DFT results

| Compound | Symmetry | Theory | Result | measured |
|---|---|---|---|---|
| BiCaLi | P4/nmm | DFT (PBEsol) | lowest Γ-point phonon frequency excluding acoustic modes (imaginary reported as negative) 56.71 cm-1 | - |
| cubic triniobium tin | - | DFT (PBEsol) | mass density 9.078 g/cm³; mean nearest-neighbour distance 2.707 Å; cell parameter a 5.258 Å; average of the 14 shortest interatomic distances from the Nb site 3.055 Å | density = 8.91 g/cm³ (x-ray lattice parameters), a = 5.281 Å (beta-tungsten type, single crystal, cubic phase, above 43 K transformation, x-ray diffraction) |